DFT results

Pb2Mg2SSe3 (space group P3m1) was studied in mTASK, where its CBM effective mass equals 0.61 m_0. Lu2Pt2O7 (space group Fd-3m) (-3.6% biaxial strain in the (111) plane, other dimensions held) was studied in mBJ, where its reciprocal of the direction-averaged inverse hole effective mass equals 1.691 m_0. NaAuTe2 (space group C2/m) was studied in MACE-MPA-0 (machine-learned potential) (remark: doubtful: it relaxed to a cell whose proportions differ from the given one's by over 8%; without LO-TO splitting), where its top zone-centre optical mode equals 160 1/cm. Within HSE06+D3, β-KrF2 (space group P42/mnm) (at 1 GPa) is found to have a calculated VBM–CBM gap of 5.11 eV. F6InPd (space group P-1) was studied in GGA-PBEsol, where its ΔH_f equals -1.78 eV per atom. Within HSE, RbS4Sc2Tl (space group P-6m2) is found to have a V/N of 23.8 A^3/atom. Within PBEsol+DMFT, Co2Si2Y (space group I4/mmm) is found to have a maximum dynamically screened moment of a d shell in the paramagnetic state of 0.122 Bohr magnetons, a largest instantaneous d-electron local moment of 1.369 Bohr magnetons and a ratio of the quasiparticle effective mass to the band mass of 1.236. GeO4W (space group P4/mmm) (pressurized to 6 GPa) was studied in DFT-LDA, where its near-Fermi-level density of states (DOS, window half-width ≈ 0.2 eV) equals 0.514 states/eV per atom. Within BEEF-vdW, Hf2PdO (space group Cmcm) is found to have a V/N of 15.3 A^3/atom. Ta6Bi2P (space group P-62m) was studied in GGA-PBEsol, where its reflectance at 589 nm equals 63.20 %, its index of refraction n for 589 nm light equals 3.232, its k at 589 nm equals 4.150, its index of refraction n for 193 nm light equals 1.839 and its k at 193 nm equals 2.454. Within SevenNet-l3i5 (machine-learned potential), CsRbLa2O4 (space group P-6m2) (-1% uniaxial strain along [1-100]) is found to have a strain energy of 0.734 meV/atom and a uniaxial stress σ (positive in tension) of -1.125 GPa. Mo3Ta4 (space group C2/m) (under biaxial strain of +1% in the (001) plane) was studied in SOGGA11, where its V/N equals 17.3 A^3/atom. C4H11NO2 (space group P21/c) (pressurized to 1.5 GPa) was studied in CHGNet 0.3.0+D3(BJ) (machine-learned potential) (remark: without LO-TO splitting), where its top zone-centre optical mode equals 3383 1/cm. Al5Cu2 (space group I4/mmm) (under biaxial strain of -1.5% in the (100) plane) was studied in EAM (force field), where its V/N equals 14.2 A^3/atom. AsF4K (space group Pmn21) was studied in HSE06@PBE, where its calculated VBM–CBM gap equals 6.39 eV. InAl2As3 (space group Imm2) was studied in GGA-PBEsol, where its transverse wave speed c_T in a polycrystalline solid equals 2.798 km s⁻¹ and its Θ_D (elastic) equals 319.4 K.